DFT results

MACE-MPA-0 (machine-learned potential) run on Mo1 Ru3 (space group No. 194) finished: formation energy from the elements = -0.1 eV/atom
GGA-PBEsol run on As1 Li1 Mg1 Pt1 (space group No. 216) finished: ν_VRH = 0.372
r²SCAN run on Ag2 La1 Li1 (space group No. 166) finished: DOS near E_F (about ±0.2 eV) = 0.677 states/eV per atom, mean carrier speed at the Fermi energy = 4.463 10⁵ m/s
BLYP+D3(BJ)-ATM run on Be1 Te4 Zn3 (space group No. 215) (remark: without LO-TO splitting) finished: maximum zone-center phonon frequency (no LO-TO splitting) = 430 cm⁻¹
r²SCAN run on Ge1 Hf1 O7 Si1 Sn1 (space group No. 1), -3.6% uniaxial deformation along [001], cell otherwise fixed finished: strain energy = 8.375 meV atom⁻¹, tension-positive uniaxial stress = -5.732 GPa
GGA-PBEsol run on ordered In0.8Al0.2Sb (space group No. 82) (remark: without LO-TO splitting) finished: maximum zone-center phonon frequency (no LO-TO splitting) = 291 cm⁻¹
r2SCAN+rVV10 run on Co1 W1 (space group No. 51), (001) biaxial strain, ε = +1.5% finished: DOS near E_F (about ±0.2 eV) = 0.824 states/eV per atom, mean carrier speed at the Fermi energy = 3.909 10⁵ m/s, strain energy = 9.942 meV atom⁻¹, average in-plane stress (tensile positive) = 8.344 GPa
PET-OMAD-S+D3(BJ) (machine-learned potential) run on Mg6 O8 Zr1 (space group No. 225) finished: mean atomic volume = 10 Å3/atom
GGA-PBEsol run on Au2 In1 Pd2 (space group No. 12), at the lattice parameters of Au2Cu2In (remark: doubtful) finished: unscreened plasma energy averaged over polarisation directions = 7.616 eV
GGA-PBEsol run on Al1 Ga1 Mn1 (space group No. 131) (remark: without LO-TO splitting) finished: maximum zone-center phonon frequency (no LO-TO splitting) = 395 cm⁻¹
HISS run on Ag1 Lu2 Pt1 (space group No. 123) finished: computed electronic band gap = 0.0 eV
HSE run on Fe1 Pt2 (space group No. 71) (remark: doubtful: it relaxed to a cell whose proportions differ from the given one's by over 8%) finished: mean atomic volume = 15 Å3/atom
HSE run on SrAg2PbCl6 (space group R-3), -1.5% uniaxial strain along [1-100] (remark: doubtful: the k-points may have missed a band edge, or a crossing of bands) finished: computed electronic band gap = 4.6 eV
DFT-LDA run on HfAuAl (space group F-43m), +1% biaxial strain in the (001) plane, other dimensions held finished: strain energy = 3.824 meV atom⁻¹, average in-plane stress (tensile positive) = 3.082 GPa
GGA-PBEsol run on Pt1 Si2 Ti2 (space group No. 12) finished: DOS near E_F (about ±0.4 eV) = 0.671 states/eV per atom, highest phonon frequency at q = 0 for the cell used in the calculation = 528.7 cm⁻¹
PET-OMat-S (machine-learned potential) run on GePtS2Se2 (space group Imm2) finished: G_Hill = 29.87 GPa, Young's modulus E in the Hill approximation = 73.53 GPa, ν_VRH = 0.231, polycrystalline P-wave velocity = 3.732 km s⁻¹, transverse wave speed c_T in a polycrystalline solid = 2.208 km s⁻¹, elastic-constant Debye temperature T_D = 259.4 K